Computed values

LAK run on Hf3TiN4 (space group Pm-3m), Zr substituting for Ti, 1 in 4 (remark: doubtful: it includes the strain energy of another functional's geometry) finished: substitution energy = 0.01 eV
MACE-MPA-0 (machine-learned potential) run on ordered Cd0.75Zn0.25Se0.75Te0.25 (space group P3m1), Sb on the Te site (SbTe), 1 in every 4 substituted finished: substitution energy = 1.29 eV
DFT (PBEsol) run on zinc blende tantalum(IV) carbide, N on the C site (NC), 1 in every 16 substituted (remark: doubtful: it includes the strain energy of another functional's geometry) finished: substitution energy = -2.00 eV
DFT (PBEsol) run on AlCr2B2 (space group Cmmm), Cd on the Al site (CdAl), biaxially strained by +1% in the ordered crystal's own (100) plane, 1 out of 5 finished: substitution energy = 2.33 eV
DFT (PBEsol) run on AlGaNP (space group P3m1), Pb on the Ga site (PbGa), 1 in every 9 substituted finished: substitution energy = 3.52 eV
PBE+D3 run on In2AlAs3 (space group I-4m2), Se substituting for As (next to 2 Al and 2 In), 1 in 15 (remark: doubtful: it includes the strain energy of another functional's geometry) finished: substitution energy = 0.18 eV
DFT (PBE) run on ordered Sn0.2Si0.8C (space group P3m1), P on the C site (PC) (site 3 of 5), 1 in every 15 substituted (remark: doubtful) finished: substitution energy = 1.59 eV
SevenNet-l3i5 (machine-learned potential) run on hexagonal chromium disilicide, Nb on the Cr site (NbCr), 1 in every 9 substituted finished: substitution energy = 0.36 eV
DFT (PBEsol) run on NiAs-type scandium monotelluride (space group P63/mmc), vanadium on the Sc site, +1% biaxial strain in the (0001) plane, 1/18 doping finished: substitution energy = 2.32 eV
MACE-MPA-0 (machine-learned potential) run on A15 AlMo3 (space group Pm-3n), Ag on the Al site (AgAl), 1 in every 8 substituted finished: substitution energy = 2.69 eV
SevenNet-0+D3(BJ) (machine-learned potential) run on LiNbO2 (space group P63/mmc), N substituting for O, 1 in 16 finished: substitution energy = 2.85 eV
PBEsol+D3(BJ) run on ordered Ga0.5Al0.5Sb0.5As0.5 (space group R3m), Te on the Sb site (TeSb), 1 in every 7 substituted (remark: doubtful: it includes the strain energy of another functional's geometry) finished: substitution energy = 0.32 eV
PBE+D3(BJ) run on zinc blende gallium monophosphide, As on the P site (AsP), 1 in every 16 substituted finished: substitution energy = 0.21 eV
LAK run on Al3Ga2InN6 (space group P1), Pb on the Ga site (PbGa) (site 2 of 2), 1 in every 4 substituted (remark: doubtful: it includes the strain energy of another functional's geometry) finished: substitution energy = 5.08 eV
rVV10 run on ordered W0.75Mo0.25Se1.75Te0.25 (space group Cm), Sb on the W site (SbW) (site 1 of 3), 1 in every 6 substituted finished: substitution energy = 3.62 eV
SevenNet-0 (machine-learned potential) run on PdAg2P2O7 (space group C2/c), N on the O site (NO) (site 2 of 4), 1 in every 14 substituted finished: substitution energy = 3.80 eV
DFT (LDA) run on Si2GeSn (space group P3m1), B substituting for Si (next to 1 Si and 3 Sn), 1 in 18 (remark: doubtful: it includes the strain energy of another functional's geometry) finished: substitution energy = 0.39 eV
AM05 run on ordered In0.5Al0.5P0.75As0.25 (space group Pm), Si on the As site (SiAs), 1 in every 4 substituted (remark: doubtful: it includes the strain energy of another functional's geometry) finished: substitution energy = 1.74 eV
DFT (r2SCAN) run on ordered GaAs0.8Sb0.2 (space group Cm), P on the As site (PAs) (site 3 of 4), 1 in every 12 substituted (remark: doubtful: it includes the strain energy of another functional's geometry) finished: substitution energy = -0.06 eV
DFT (r2SCAN) run on ordered Hf0.5Zr0.25Ti0.25N (space group P-1), S on the N site (SN) (next to 3 Hf, 1 Ti and 2 Zr), 1 in every 16 substituted (remark: doubtful) finished: substitution energy = 2.72 eV
DFT (r2SCAN) run on NaK2Cl3 (space group P-3m1), Cs on the K site (CsK), 1 in every 8 substituted (remark: doubtful: it includes the strain energy of another functional's geometry) finished: substitution energy = 0.32 eV
MACE-MPA-0 (machine-learned potential) run on CrTiC2 (space group R-3m), Fe on the Cr site (FeCr), 1 in every 7 substituted finished: substitution energy = 1.39 eV
DFT (r2SCAN) run on Ge7Si5 (space group P3m1), Ga on the Si site (GaSi) (site 4 of 5), 1 in every 15 substituted finished: substitution energy = 0.24 eV
SCAN run on Ti3SeS2 (space group P-6m2), Hf on the Ti site (HfTi) (next to 3 S and 3 Se), 1 in every 12 substituted (remark: doubtful: it includes the strain energy of another functional's geometry) finished: substitution energy = 0.07 eV